Computed values

Q: What does HSE06 hybrid DFT give for a N vacancy adjacent to a Sc substitutional on Al in AlN (charge +2, spin 1/2, about Cs symmetry, nucleus: N with 4 Al at 1.84 to 1.93 Å, 3.55 Å from the atom with the most spin, mean of 2 alike)?
A: The p-orbital spin population in the atom's PAW sphere is 0.013 electrons.

Task: estimate the HSE06 hybrid DFT result for a Be substitutional on B adjacent to a Be substitutional on B in hexagonal BN (at the measured lattice, charge +1, spin 3/2, about C1 symmetry, nucleus: Be with 4 N at 1.62 to 1.95 Å, part of the defect, 1.62 Å from the atom with the most spin).
Answer: p-orbital spin population in the atom's PAW sphere -0.010 electrons

Q: What does HSE06 hybrid DFT give for a Mg substitutional on Ge in alpha-quartz GeO2 (charge +1, spin 3/2, about C2 symmetry, nucleus: O with 1 Ge at 1.75 Å and 1 Mg at 1.90 Å, 3.06 Å from the atom with the most spin, mean of 2 alike) (remark: a lower, rearranged state exists; the ground state is unsure)?
A: The p-orbital spin population in the atom's PAW sphere is 0.408 electrons.

Q: What does HSE06 hybrid DFT give for a Sn substitutional on Zn adjacent to an Ag substitutional on Zn in ZnO (charge +2, spin 1/2, about C1 symmetry, nucleus: O with 2 Zn at 1.95 to 1.99 Å, 1 Ag at 2.08 Å and 1 Sn at 2.15 Å, 2.08 Å from the atom with the most spin)?
A: The p-orbital spin population in the atom's PAW sphere is 0.071 electrons.

Task: estimate the HSE06 hybrid DFT result for a Fe substitutional on Hf in hafnon (HfSiO4) (charge 0, spin 3, about C1 symmetry, nucleus: O with 1 Si at 1.64 Å, 1 Fe at 2.11 Å and 1 Hf at 2.24 Å, 2.11 Å from the atom with the most spin) (remark: the ground state is unsure).
Answer: p-orbital spin population in the atom's PAW sphere 0.073 electrons

Task: estimate the HSE06 hybrid DFT result for an interstitial O atom adjacent to a S substitutional on C in 4H-SiC (4H polytype, charge +1, spin 1/2, on the quasi-cubic site of C, about C1 symmetry, nucleus: O with 3 Si at 1.67 to 1.78 Å, part of the defect, 2.1 Å from the atom with the most spin) (remark: this charge is never the stable one).
Answer: p-orbital spin population in the atom's PAW sphere 0.093 electrons

Q: What does HSE06 hybrid DFT give for Sn on Ga's site next to Zn on Ga's site in InGaZnO4 [P2/m] (Ga and Zn ordered in rows, charge +1, spin 1/2, about C1 symmetry, nucleus: O with 1 Zn at 1.97 Å and 3 In at 2.17 to 2.19 Å, 2.87 Å from the atom with the most spin)?
A: The p-orbital spin population in the atom's PAW sphere is 0.039 electrons.

Task: estimate the HSE06 hybrid DFT result for Ag on Sn's site in rutile SnO2 [P42/mnm] (charge 0, spin 1/2, about C2h symmetry, nucleus: O with 1 Ag at 2.03 Å and 2 Sn at 2.07 to 2.09 Å, 2.03 Å from the atom with the most spin, mean of 2 alike).
Answer: p-orbital spin population in the atom's PAW sphere 0.032 electrons

Q: What does HSE06 hybrid DFT give for a Ti substitutional on Hf adjacent to an In substitutional on Hf in monoclinic HfO2 (charge 0, spin 1/2, about C1 symmetry, nucleus: O with 3 Hf at 2.04 to 2.15 Å, 2.67 Å from the atom with the most spin) (remark: a lower, rearranged state exists)?
A: The p-orbital spin population in the atom's PAW sphere is 0.043 electrons.

Q: What does HSE06 hybrid DFT give for a Si substitutional on Ga adjacent to a Fe substitutional on Ga in GaN (charge +1, spin 5/2, about C1 symmetry, nucleus: N with 3 Ga at 1.94 to 1.96 Å and 1 Fe at 1.96 Å, 1.96 Å from the atom with the most spin)?
A: The p-orbital spin population in the atom's PAW sphere is 0.107 electrons.